| Crystal | Space group | Case | Functional | Remark | Result |
|---|---|---|---|---|---|
| H_i defect in amorphous In-Ga-Zn oxide, cation ratio In:Ga:Zn = 2:1:1 | - | N = 171 atoms, sample 7 | r²SCAN + transition-state theory | a learned potential made the glass; not checked against measurements | ratio of the proton's diffusivity to the deuteron's (at 200 °C) 1.2; ratio of the proton's diffusivity to the deuteron's (at 300 °C) 1.2; ratio of the proton's diffusivity to the deuteron's (at 400 °C) 1.2 |
| transition state of the first step in aqueous-phase Ge-O cleavage of the GeO2 model compound Ge(OH)3-OGe(OH)3 by F⁻ | - | 6 further explicit waters, etchant at 1 mol/L, associative path; at this point: Ge-F forms | B3LYP-D4/C-PCM | - | Ge-O distance (bond to the leaving group) 1.794 Å; magnitude of the imaginary frequency 136 cm-1; Ge-F distance (forming bond) 2.437 Å; angle between the forming bond and the bond to the leaving group 83 degrees |
| MgO | Fm-3m | Al on Mg's site next to Ga on Mg's site, charge 0 | r²SCAN | - | Bader charge of O (mean over 2 atoms 1.5 Å from the defect's centre) -1.66 e; Bader charge of O (mean over 2 atoms 2.5 Å from the defect's centre) -1.69 e; Bader charge of O (mean over 2 atoms 2.7 Å from the defect's centre) -1.63 e; Bader charge of O (mean over 2 atoms 3.3 Å from the defect's centre) -1.69 e; Bader charge of O (mean over 2 atoms 3.5 Å from the defect's centre) -1.63 e; Bader charge of Mg (mean over 3 atoms 3.9 Å from the defect's centre) 1.68 e |
| OH-terminated α-cristobalite SiO2(101) with 4.9 single Si-OH groups per nm² | - | band of the wag of CH2 bonded to two C (mixed with the bend of CH bonded to two C and Ru; the higher in wavenumber of 2 such; one mode per cell) at the reacting site after the step Ru(chd)(CO)3 → Ru(chd)(CO)2* + CO (chd = 1,3-cyclohexadiene), A_cell = 1.6 nm² | r²SCAN+rVV10 | such values missed their lab check in r2SCAN+rVV10; the product may have lower forms | harmonic wavenumber 1333 cm-1; harmonic wavenumber with D in place of H 1043 cm-1 |